Computed values

When MoCr2Si6 [C222] is calculated with r2SCAN meta-GGA, the rms displacement along one axis at 298 K (Mo) is 0.044 Å, the rms displacement along one axis at 298 K (Cr) is 0.050 Å and the rms displacement along one axis at 298 K (Si) is 0.061 Å. We ran r2SCAN+U on rhombohedral molybdenum trifluoride (MoF$_{3}$) [R-3c] and found that its rms displacement along one axis at 298 K (Mo) is 0.102 Å and its rms displacement along one axis at 298 K (F) is 0.135 Å. We ran r2SCAN meta-GGA on hexagonal La$_{3}$(TeO$_{6}$)(BO$_{3}$) [P6$_{3}$] and found that its rms displacement along one axis at 298 K (La) is 0.071 Å, its rms displacement along one axis at 298 K (B) is 0.077 Å, its rms displacement along one axis at 298 K (Te) is 0.062 Å and its rms displacement along one axis at 298 K (O) is 0.093 Å. We ran r2SCAN meta-GGA on monoclinic Zn$_{2}$Sn$_{2}$AsP$_{3}$ [C2] and found that its rms displacement along one axis at 298 K (Zn) is 0.103 Å, its rms displacement along one axis at 298 K (Sn) is 0.090 Å, its rms displacement along one axis at 298 K (As) is 0.090 Å and its rms displacement along one axis at 298 K (P) is 0.089 Å. When RbP4N7 [Pnma] is calculated with r2SCAN meta-GGA, the rms displacement along one axis at 298 K (Rb) is 0.101 Å, the rms displacement along one axis at 298 K (P) is 0.054 Å and the rms displacement along one axis at 298 K (N) is 0.073 Å. We ran r2SCAN meta-GGA on monoclinic vanadium tetraphosphide (VP$_{4}$) [C2/c] and found that its rms displacement along one axis at 298 K (V) is 0.069 Å and its rms displacement along one axis at 298 K (P) is 0.072 Å. We ran r2SCAN meta-GGA on Ba2Ca(BO3)2 [C2/m] and found that its rms displacement along one axis at 298 K (Ba) is 0.091 Å, its rms displacement along one axis at 298 K (Ca) is 0.080 Å, its rms displacement along one axis at 298 K (B) is 0.081 Å and its rms displacement along one axis at 298 K (O) is 0.102 Å. We ran r2SCAN meta-GGA on half-Heusler MgCuBi and found that its rms displacement along one axis at 298 K (Mg) is 0.115 Å, its rms displacement along one axis at 298 K (Cu) is 0.105 Å and its rms displacement along one axis at 298 K (Bi) is 0.089 Å. When hexagonal Ba$_{3}$GdRe$_{2}$O$_{9}$ [P6$_{3}$/mmc] is calculated with r2SCAN meta-GGA, the rms displacement along one axis at 298 K (Ba) is 0.094 Å, the rms displacement along one axis at 298 K (Gd) is 0.061 Å, the rms displacement along one axis at 298 K (Re) is 0.058 Å and the rms displacement along one axis at 298 K (O) is 0.107 Å. When cubic lithium bismuthide is calculated with r2SCAN meta-GGA, the rms displacement along one axis at 298 K (Li) is 0.178 Å and the rms displacement along one axis at 298 K (Bi) is 0.115 Å. When kesterite Cu$_{2}$BeSnSe$_{4}$ is calculated with r2SCAN meta-GGA, the rms displacement along one axis at 298 K (Cu) is 0.126 Å, the rms displacement along one axis at 298 K (Be) is 0.107 Å, the rms displacement along one axis at 298 K (Sn) is 0.094 Å and the rms displacement along one axis at 298 K (Se) is 0.095 Å. When perovskite calcium manganite [Pnma] is calculated with r2SCAN+U, the rms displacement along one axis at 298 K (Ca) is 0.075 Å, the rms displacement along one axis at 298 K (Mn) is 0.051 Å and the rms displacement along one axis at 298 K (O) is 0.074 Å.